We ran HSE06 on a Li dopant on a Mg site complexed with a N dopant on an O site in cubic magnesium oxide (MgO) (No. 225) (q = +3, S = 1/2, approximate Cs symmetry) and found that its net spin magnetization summed over all Li sites is 0.03 electrons, its net spin magnetization summed over all Mg sites is 0.02 electrons, its net spin magnetization summed over all N sites is 0.59 electrons and its net spin magnetization summed over all O sites is 0.36 electrons.